Simulation summary

[DFT-r2SCAN] A15 V3Ga (100) surface, terminated by half a layer of V over V2Ga: moment within spheres of topmost atoms (V) = 1.96 μB